formula  symmetry  case  functional  remark  result
Li2CsCl3  Cmcm  -  r2SCAN  doubtful  harmonic average of the effective mass of holes over crystal directions 7.265 m_e
CaCN2  R-3m  +0.5% biaxial strain in the (0001) plane  r2SCAN  -  harmonic average of the effective mass of holes over crystal directions 0.875 m_e; strain energy 0.259 meV per atom; mean in-plane stress σ_∥ (positive = tensile) 0.548 GPa
SnPb4SeTe4  Imm2  +2.4% uniaxial strain along [001], other dimensions held  PBE  -  harmonic average of the effective mass of holes over crystal directions 0.133 m_e; strain energy 2.186 meV per atom; uniaxial stress (tension positive) 0.821 GPa
ordered In0.5Ga0.25Sc0.25N  I-4  +2.4% biaxial strain in the (100) plane, other dimensions held  PBEsol  doubtful  harmonic average of the effective mass of holes over crystal directions 2.022 m_e
LaLiSb2O7  I-4m2  -1.5% biaxial strain in the (001) plane  LDA  doubtful  harmonic average of the effective mass of holes over crystal directions 4.630 m_e
HfGeO4  Cmmm  -  PBE+U  -  harmonic average of the effective mass of holes over crystal directions 1.733 m_e
Pb5STe4  I4/mmm  at 1.5 GPa  SCAN  -  harmonic average of the effective mass of holes over crystal directions 0.114 m_e
BaSrZr2O6  P4/mmm  +6.75% shear strain between [100] and [001]  GLLB-SC  doubtful  harmonic average of the effective mass of holes over crystal directions 1.567 m_e
Zn5MgO6  Cm  -  PBE  -  harmonic average of the effective mass of holes over crystal directions 0.581 m_e
defect chalcopyrite Al2CdTe4  -  -  LDA  -  harmonic average of the effective mass of holes over crystal directions 0.267 m_e
GeSi2N4  P21/m  +1% biaxial strain in the (001) plane  GFN1-xTB (tight binding)  -  harmonic average of the effective mass of holes over crystal directions 2.084 m_e; strain energy 2.192 meV per atom; mean in-plane stress σ_∥ (positive = tensile) 2.977 GPa
Al2O3  R3m  +1.2% uniaxial strain along [0001]  PBEsol  -  harmonic average of the effective mass of holes over crystal directions 0.767 m_e; strain energy 1.399 meV per atom; uniaxial stress (tension positive) 4.343 GPa
ordered Cd0.5Zn0.5Te  R3m  -3.6% biaxial strain in the (0001) plane, other dimensions held  PBE  -  harmonic average of the effective mass of holes over crystal directions 0.177 m_e; strain energy 26.98 meV per atom; mean in-plane stress σ_∥ (positive = tensile) -3.784 GPa
ordered Sn0.25Ge0.25Si0.5O2  C2  +3.6% biaxial strain in the (001) plane, other dimensions held  PBEsol  -  harmonic average of the effective mass of holes over crystal directions 3.572 m_e; strain energy 3.081 meV per atom; mean in-plane stress σ_∥ (positive = tensile) 1.212 GPa
ordered PbZr0.5Hf0.5O3  P4/mmm  -  LDA  doubtful  harmonic average of the effective mass of holes over crystal directions 0.444 m_e
NaGaTe2  I-42d  on the lattice of AgGaTe2  r2SCAN  -  harmonic average of the effective mass of holes over crystal directions 0.488 m_e